DFT results

Crystal & Space group & Theory & Result \\
\hline
HgCo(SeCN)4 & I-4 & r2SCAN meta-GGA & elastic constant C$_{11}$ 24.6 GPa; elastic constant C$_{12}$ 7.2 GPa; elastic constant C$_{13}$ 7.7 GPa; elastic constant C$_{33}$ 8.2 GPa; elastic constant C$_{44}$ 4.8 GPa; elastic constant C$_{66}$ 2.6 GPa \\
Pt$_2$InSn & P$\bar{6}$m2, No. 187 & r2SCAN meta-GGA & elastic constant C$_{11}$ 169 GPa; elastic constant C$_{12}$ 134 GPa; elastic constant C$_{13}$ 91.3 GPa; elastic constant C$_{33}$ 293 GPa; elastic constant C$_{44}$ 64.5 GPa \\
CaLa$_5$Ir$_4$ & C2/m, No. 12 & r2SCAN meta-GGA & elastic constant C$_{46}$ 1.0 GPa \\
Ag$_2$PO$_4$ & P$\bar{1}$, No. 2 & r2SCAN meta-GGA & elastic constant C$_{44}$ 14.5 GPa; elastic constant C$_{55}$ 17.7 GPa; elastic constant C$_{66}$ 22.9 GPa; elastic constant C$_{14}$ -2.7 GPa; elastic constant C$_{15}$ 11.2 GPa; elastic constant C$_{16}$ -25.9 GPa \\